DFT results

HSE06+D3 gives Cs$_2$Ag$_2$ZrTe$_4$ (space group #21) (element: H) a mean hydrogen binding energy at interstitial sites of -0.13 eV, a relative volume change on filling with hydrogen of 12.4 % and a computed bandgap of the H-filled structure of 2.51 eV.